Tb₃ThC₂ (space group R3̄m, rhombohedral) / vdW-DF-cx / mass density 8.94 g/cc / E_compound − E_competing phases 18 meV atom⁻¹ / DOS at the Fermi level 1.19 per eV per atom
MgZr₂H₆ (space group R3̄m, rhombohedral), spin-orbit: if heavy / r2SCAN / ρ_ph(300 K) along the best-conducting direction (r2SCAN, SOC-corrected where applicable) 9.87 μΩ·cm / maximum-to-minimum directional resistivity ratio from r2SCAN with any spin-orbit coupling correction 19.79 / Ziman resistivity ρ_e-ph at T = 77 K (r²SCAN plus SOC correction, if any) 1.61 μΩ·cm / d ln ρ_e-ph/dT at T = 300 K (r2SCAN, SOC-corrected where applicable) 0.430 % per K / Drude momentum relaxation time of electrons at 300 K in r2SCAN, with any spin-orbit coupling correction included 20.5 fs / unscreened free-carrier plasma energy (r2SCAN meta-GGA, any SOC correction included) 4.07 eV